orthorhombic Fe1 Mn2 Ni12 Pt1 (#47); PET-OMat-S (machine-learned potential); formation energy -0.1 eV/atom
monoclinic ordered Ta0.5Nb0.5P (#5); PET-OMat-S+D3(BJ) (machine-learned potential); formation energy -1.0 eV/atom
tetragonal Co1 Ga5 Y1 (#123); r²SCAN (remark: doubtful: it includes the strain energy of another functional's geometry); formation energy -0.5 eV/atom
trigonal Ag1 Au5 Sn6 (#164); GGA-PBE; formation energy -0.2 eV/atom